DFT results

Task: estimate the r2SCAN+SOC result for the (10-10) surface of Ca6PdBi2 (P-62m) (7.2 Å film).
Answer: density of states N(E) averaged over approximately E_F ± 0.2 eV 0.513 states/eV per atom

Task: estimate the r2SCAN+rVV10 result for Cu5Ag4 (P-1).
Answer: density of states N(E) averaged over approximately E_F ± 0.2 eV 0.266 states/eV per atom

Q: What does AM05 give for the (110) surface plane of Ga5YLa4 (P4/mmm) (t_film = 10.3 Å)?
A: The density of states N(E) averaged over approximately E_F ± 0.2 eV is 0.765 states/eV per atom.

Q: What does r2SCAN give for the (11-20) surface plane of ordered Hf1.5Zr0.5BiAs (P3m1) (t_film = 9.8 Å)?
A: The density of states N(E) averaged over approximately E_F ± 0.2 eV is 0.423 states/eV per atom.

Task: estimate the LDA result for the (10-10) surface of Au5CuSn6 (P-31m) (19.3 Å film) (remark: doubtful).
Answer: density of states N(E) averaged over approximately E_F ± 0.2 eV 0.410 states/eV per atom

Q: What does vdW-DF2 give for the (010) surface plane of Zn6AgPt5 (Cmmm) (t_film = 12.0 Å)?
A: The density of states N(E) averaged over approximately E_F ± 0.2 eV is 0.351 states/eV per atom.

Q: What does r2SCAN+SOC give for InPd2Ti (P6_3/mmc)?
A: The density of states N(E) averaged over approximately E_F ± 0.2 eV is 0.363 states/eV per atom.

Q: What does PBEsol give for In6Pd2Rh (P-3m1)?
A: The density of states N(E) averaged over approximately E_F ± 0.2 eV is 0.430 states/eV per atom.

Q: What does optB88-vdW give for the (110) surface plane of ZrTe2 (zirconium ditelluride) (C2/m) (t_film = 10.7 Å) (remark: doubtful)?
A: The density of states N(E) averaged over approximately E_F ± 0.2 eV is 0.378 states/eV per atom.

Task: estimate the PBEsol result for a (110)-oriented slab of In3Hf5 (parent-cubic {100} orientation, thickness of about 11 Å, with replacement of the outermost indium by tin).
Answer: density of states N(E) averaged over approximately E_F ± 0.2 eV 0.922 states/eV per atom

Task: estimate the HSE06 result for a (11-20) film of IrB (about 14 Å thick, with Ni for the outermost Ir).
Answer: density of states N(E) averaged over approximately E_F ± 0.2 eV 0.206 states/eV per atom

Q: What does MS-PBEl give for a (101)-oriented slab of AlZnY4 (thickness ≈ 10 Å)?
A: The density of states N(E) averaged over approximately E_F ± 0.2 eV is 1.211 states/eV per atom.